The band of the Si-Si stretch of Si bonded to two Cl and two Si (mixed with the motion of the slab's own bonds; the lower in wavenumber of 2 such; one mode per cell) at the reacting site after the step SiCl2(g) → SiCl2* (at the two atoms of one dimer (bare Si and bare Si)) on clean, 2×1-reconstructed (001) face of silicon (2.4 nm² cell) was studied in r2SCAN+rVV10 (remark: the product may have lower forms), where its mean length of the stretching bonds equals 2.314 Å and its Cartesian force constant between the bond's two atoms (along the bond) equals 8.8 eV/Å².